Calculated properties

## magnesium cluster (n = 6) on a bare ZrN(100) substrate, energetically best arrangement flat on the substrate
r²SCAN+rVV10 results
d_min(Mg-Mg) in the cluster: 3.15 angstrom
shortest bond length to surface N: 2.22 angstrom
Hirshfeld net spin population N↑ − N↓ of the cluster: 0.0 μB
adhesion energy of the cluster to the support, without cluster relaxation energy (positive = attractive): 9.63 eV

## the aqueous cleavage of the Si-Ge bond of SiH2(GeH3)-GeH3 (a cluster model of SiGe) by water, 6 further explicit waters, in pure water, associative path
r²SCAN-D4/SMD//B3LYP-D4 results
remark: this method missed its lab check; ωB97M-V's barriers for Ge and SiGe are far above those from measured etch rates
ΔG‡(25 °C, largest rise from reactants or any earlier minimum): 97.3 kJ mol⁻¹
log10 of the Eyring rate constant per bond (s⁻¹) in pure water at 25 °C: -4.2